First-principles data

In2GaAlP4 (Cm), -3.6% biaxial strain in the (100) plane, other dimensions held | DFT-PBEsol | theoretical band gap 0.95 eV; vs observed: unstrained Al0.25Ga0.25In0.5P (alloy, F-43m): band gap = 2.25 eV (disordered alloy, at direct-indirect crossover composition)
SnRh3 (I4/mmm, #139) | rMS-RPBEl | theoretical band gap 0.00 eV
Sn2RbCsO3 (R-3m, #166) | DFT-HSE06 | theoretical band gap 1.83 eV
AgRb5C2O6F2 (Pm, #6) | HISS+SOC | theoretical band gap 4.80 eV
Ga4Ti2Lu (I4/mmm, #139) | r²SCAN+D3(BJ)-ATM | theoretical band gap 0.00 eV
ReSeTe (P3m1, #156) | vdW-DF-cx | theoretical band gap 0.00 eV
MgInZr8Ag2 (I4/mmm), on the lattice of MgInZr8Cu2 | HISS | theoretical band gap 0.00 eV
CuPtTi4 (P4/mmm, #123) | DFT-HSE06 | theoretical band gap 0.00 eV
SrS3 (strontium trisulfide) (Aea2, #41), constrained to the BaS3 lattice | DD-RSH-CAM | theoretical band gap 2.96 eV
Ca2SbBr (P4/mmm) | DFT-HSE06 | theoretical band gap 0.74 eV
Ca3NBi (P63/mmc), on the lattice of Ca3NSb | r²SCAN+D4+SOC | theoretical band gap 0.72 eV
Li3MoO3F3 (R3), at 1.5 GPa | DFT-r2SCAN | theoretical band gap 4.47 eV